Simulation summary

Crystal & Symmetry & Method & Result \\
\hline
Mg-Al compound MgAl & No. 123 & DFT (r2SCAN) & density 2.267 g/cc; average distance from each atom to its closest neighbor 2.969 angstrom; unit-cell edge length a 2.969 angstrom; unit-cell parameter c 4.261 angstrom; Mg-site bond length averaged over the 12 nearest neighbours 2.984 angstrom \\
FePt2Co & P4/mmm & DFT-PBEsol & density 15.92 g/cc; average distance from each atom to its closest neighbor 2.642 angstrom; unit-cell edge length a 3.774 angstrom; unit-cell parameter c 3.699 angstrom; Co-site bond length averaged over the 12 nearest neighbours 2.651 angstrom \\